Calculated properties

Calculations on GaCrV2O6 [R3] with PET-OMat-S (machine-learned potential) (remark: without LO-TO splitting) yield a highest zone-center phonon of 656 cm-1. Calculations on InPt4Fe3 [Pmmm] with PET-OMat-S (machine-learned potential) yield a lowest optical phonon at the zone centre (negative if imaginary) of 58.56 cm⁻¹. Calculations on Bi2Na2O2SSe [Cmm2] (Cmm2 configuration) with PBEsol (remark: doubtful: it relaxed to a cell whose proportions differ from the given one's by over 8%) yield a volume of 18.8 Å³/atom. With PBEsol, we obtain for SrAg4Sn [F-43m] a bulk modulus of 77 GPa. Calculations on AlCd2AgSe4 [P1] (P1 ordered phase, 58% dissimilar pairs) with HSE06 yield a formation energy of -0.72 eV/atom. Calculations on AlB2 [P6/mmm] (uniaxial strain ε = -1% along [1-100]) with HSE12 yield a theoretical band gap of 0.00 eV. With PET-OMat-S (machine-learned potential), we obtain for MnSc6As2 [P-62m] a lowest optical phonon at the zone centre (negative if imaginary) of 116.3 cm⁻¹. With HSE06, we obtain for Sr4Cr3O10 [I4/mmm] (+1.6% biaxial strain in the (001) plane) (remark: not the ground state) a magnetic moment of 0.35 μB/atom.